DFT results

WTa35N18 (Cm) was studied in r2SCAN, where its modulus of rigidity (G) equals 157 GPa and its Young's modulus E equals 402 GPa.
Rb2VP2O8 (P-1) was studied in r2SCAN+U, where its modulus of rigidity (G) equals 22 GPa and its Young's modulus E equals 57 GPa.
NaCl-type LuN was studied in r2SCAN+rVV10, where its modulus of rigidity (G) equals 159 GPa and its Young's modulus E equals 372 GPa.
Within r2SCAN, ZnCa4O5 (R-3m) is found to have a modulus of rigidity (G) of 56 GPa and a Young's modulus E of 146 GPa.
Within r2SCAN, Ir7Li4As6 (Im-3m) is found to have a modulus of rigidity (G) of 95 GPa and a Young's modulus E of 240 GPa.
Ga2CuAsSe2 (I-4m2) was studied in r2SCAN, where its modulus of rigidity (G) equals 36 GPa and its Young's modulus E equals 92 GPa.
In2Mg3Si3O12 (P21/c) was studied in r2SCAN, where its modulus of rigidity (G) equals 66 GPa and its Young's modulus E equals 166 GPa.
delta′-Ti2N was studied in r2SCAN, where its modulus of rigidity (G) equals 115 GPa and its Young's modulus E equals 289 GPa.